Simulation summary

1. gaseous Rh(C4H6), name: (butadiene)rhodium: ωB97M-V//ωB97X-D3(BJ) Rh 4d character of the orbital vacated on vertical ionization 58 %, C 2p character of the orbital vacated on vertical ionization 36 %, hole-orbital RMS radius (vertical ionisation) 1.7 Å
2. Si(OEt)4 adsorbed on β-Si3N4(0001) with 6.0 F and 6.0 NH per nm², adsorbed as the whole molecule, 0.67 per square nanometre: HSE06-D3//r2SCAN+rVV10 (remark: not checked against measurements) adsorption energy (negative if bound) -0.86 eV
3. HfO₂/SiO₂ gate stack on Si₀.₇₅Ge₀.₂₅(001) biaxially strained to Si, Si dangling bond (backed by two Ge and one O) (charge -1; at the Si0.75Ge0.25/SiO2 interface at the channel's lower face; nearest its centre are Si at 0.0 Å, O at 1.7 Å and Ge at 2.5 Å) in a stack: PBEsol on HSE06 geometries (remark: atoms' shifts narrowly missed their lab check; one small model of the interface; the alloy is an ordered stand-in) defect-induced initial-state O 1s binding-energy shift for one atom 4.2 Å from the defect center (higher-valued of 2 site types at that distance) -0.16 eV, change in initial-state O 1s binding energy caused by the defect at one atom 4.4 Å from its centre -0.24 eV
4. the reaction 4/3 RuOF4(g) + 2/3 Si2H6(g) → Ru(s) + 1/3 RuO4(g) + 4/3 SiF4(g) + 2 H2(g): rev-vdW-DF2 (remark: this method missed its lab check, putting depositions too far uphill) ΔE_elec of reaction -11.10 eV, Gibbs free energy change at 200 °C for gaseous reactants and products each at 1 bar -11.84 eV, Gibbs free energy change at 300 °C for gaseous reactants and products each at 1 bar -11.97 eV, Gibbs free energy change at 400 °C for gaseous reactants and products each at 1 bar -12.12 eV